aqueous cleavage of the Si-O bond of Si(OH)3-OCH3 (a cluster model of deposited SiO2) by HF, 3 additional explicit waters, etchant concentration 1 mol/L, associative mechanism, alternative to the lowest-energy path located / r²SCAN-D4/SMD//B3LYP-D4 (remark: this method missed its lab check) / Gibbs energy barrier at 25 °C (largest rise from the reactants or any minimum reached first) 69.6 kJ/mol
aqueous cleavage of the Si-O bond of Si(OH)2-O in the ring Si(OH)2O(SiH2O)4 (a cluster model of SiO2) by water, neat H₂O, 3 added explicit H₂O, associative route other than the lowest-lying one located / ωB97M-V/SMD//B3LYP-D4 (remark: this method missed its lab check) / Gibbs energy barrier at 25 °C (largest rise from the reactants or any minimum reached first) 80.3 kJ/mol
aqueous oxidation of the Si-H bond of Si(AsH2)(SiH3)(OH)-H (a cluster model of silicon with arsenic) by peracetic acid, 3 extra explicit H2O, [etchant] = 1 M, multistep oxidation, not the lowest path found / LC-ωPBE-D3(BJ)/SMD//B3LYP-D4 (remark: this method missed its lab check) / Gibbs energy barrier at 25 °C (largest rise from the reactants or any minimum reached first) 134.3 kJ/mol
aqueous F⁻ attack on cluster-modeled low-k organosilicate (Si(CH3)2F-OSiH3) with Si-O bond rupture, 3 added explicit waters, c(etchant) = 1 mol/L, along the associative path / DLPNO-CCSD(T)/CBS//B3LYP-D4 plus ωB97M-V/SMD solvation (remark: this method missed its lab check) / Gibbs energy barrier at 25 °C (largest rise from the reactants or any minimum reached first) 76.3 kJ/mol / log10 of the Eyring rate per bond in s⁻¹ (25 °C, 1 mol/L of etchant) -0.6